Simulation summary

Formula  Symmetry  Case  Functional  WGP extinction ratio at 325 nm [dB]  Pass-axis transmittance of the wire grid at 325 nm [%]
SrCu3Sn4O12  Im-3  gap: HSE06, wavelength: 325, period: 89, width: 27, height: 134  Meep, on r2SCAN+U with the gap of HSE06  1.2  94